Calculated properties

monoclinic Rb2GeS3 (C2/m) was studied in r²SCAN+rVV10, where its modulus of rigidity equals 7.1 GPa, its E equals 19.0 GPa, its lateral contraction ratio ν equals 0.34, its ρ equals 3.14 g/cm³, its bulk modulus under hydrostatic loading equals 19.7 GPa and its Ranganathan–Ostoja-Starzewski anisotropy index equals 8.1.